Calculated properties

PBEsol ΔSCF on r2SCAN+rVV10 geometries predicts that an N atom (in C8H12HfNO2; bonded to 2 C and Hf) of the adsorbed product of the step O-Hf(C5H5)(NMe2)2* + HCOOH → O-Hf(C5H5)(NMe2)(O2CH)* + HNMe2 (earlier: HfCp(NMe2)3 binds at O-H and loses NMe2 as HNMe2) on (101) surface of α-cristobalite SiO₂ with a single-silanol density of 4.9 nm⁻² (adsorbate coverage of 0.61 per nm²) (remark: not checked against measurements; the product may have lower forms) has a core-level N 1s binding-energy shift (relative to N bonded to 2 C and Hf in gaseous HfCp(NMe2)3) of 0.16 eV.

r2SCAN-D4/SMD//B3LYP-D4 gives the aqueous SiH₃-NHSiH₃ + HF₂⁻ reaction (Si–N cleavage, cluster model of hydrogen-rich nitride or polysilazane) (3 additional explicit water molecules, 1 M etchant, associative mechanism) (remark: this method missed its lab check; ωB97M-V's Si-N barriers are far below those from measured etch rates) a Gibbs energy barrier at 25 °C (largest rise from the reactants or any minimum reached first) of 38.8 kJ/mol and a log10 of the Eyring rate per bond in s⁻¹ (25 °C, 1 mol/L of etchant) of 6.0.

r2SCAN gives Pca2₁ Hf₀.₅Zr₀.₅O₂ with 18.8% Fe on cation sites, compensated by vacancies on 4.69% of O sites (fully relaxed, single Hf₁₃Zr₁₃Fe₆O₆₁ SQS) (remark: not checked against measurements; an electronic state is unsure) a mean optical permittivity of 5.14.

rev-vdW-DF2 predicts that CH₃O adsorbed on the (100) facet of RuAl with Al as the terminating layer (remark: this method missed its lab check) has a formation energy (against CH4(g), H2O(g) and H2(g)) of -0.34 eV.

LDA predicts that Mn-doped tetragonal (P42/nmc) Hf₀.₅Zr₀.₅O₂ with Mn on 3.12% of cation sites and compensating vacancies on 1.56% of O sites (fully relaxed, single Zr₁₆Hf₁₅MnO₆₃ SQS) (remark: not checked against measurements) has a calculated band gap (counting any defect levels) of 1.71 eV.

CCSD(T)//ωB97X-D3(BJ) gives the gas-phase dissociation IrCp → Ir + Cp (remark: not checked against measurements; includes a large, rough spin-orbit shift) a bond dissociation energy at 0 K of 3.03 eV.

HSE06 ΔSCF on r2SCAN+rVV10 geometries predicts that a Cl atom (in ClSi; bonded to Si) of reacted SiCl2 (split into ClSi (on Si) and Cl (on Si)) on adsorbate-free Si(100) with buckled Si-Si dimers in a p(2×2) arrangement (adsorbate coverage of 0.85 per nm²) (remark: not checked against measurements; other products may be lower) has a core-level Cl 2p3/2 binding-energy shift (relative to Cl bonded to Si in gaseous SiCl2) of -1.77 eV.

LDA gives Gd–Si co-doped polar o-phase ZrO₂ (Pca2_1) with Gd on 12.5% and Si on 6.25% of cation sites, compensated by vacancies on 3.12% of O sites (zero external stress, one Zr₂₆Gd₄Si₂O₆₂ SQS supercell, one domain, index 1 for the long axis and 3 for the polar axis, pointing along P relative to fluorite) (remark: not checked against measurements; the polar phase is strongly distorted; functionals disagree widely) a piezoelectric constant d33 of -2.1 pm/V and a piezoelectric constant d33,f of a clamped film (along c) of -1.67 pm/V.